First-principles data

| Formula | Symmetry | System | Method | Mean distance to the nearest neighbour [Å] | Distance between the film's outermost nuclei [Å] | Shortest distance between two atoms [Å] |
|---|---|---|---|---|---|---|
| ordered Hf0.5Ti0.5O2(010) slab | #11 | 7.7 Å thick layer | GGA-PBEsol | 1.853 | 6.204 | 1.793 |
| wurtzite ZnSe(10-10) slab | - | 13.8 Å thick layer | GGA-PBEsol | 2.404 | 11.91 | 2.325 |
| MnAs(001) slab | #62 | 6.0 Å thick layer | GGA-PBEsol | 2.374 | 5.305 | 2.332 |
| Mg3Li2Au(10-10) slab | #164 | 12.0 Å thick layer | GGA-PBEsol | 2.766 | 11.11 | 2.680 |
| wurtzite HgS(11-20) slab | - | 4.2 Å thick layer | GGA-PBEsol | 2.428 | 2.438 | 2.428 |
| WN2(11-20) slab | #194 | 8.8 Å thick layer | GGA-PBE | 1.595 | 7.312 | 1.327 |
| LaCo2B2(100) slab | #139 | 3.6 Å thick layer | GGA-PBEsol | 2.075 | 2.117 | 1.894 |
| W2MoSi6(001) slab | #71 | 9.7 Å thick layer | GGA-PBE | 2.572 | 7.980 | 2.533 |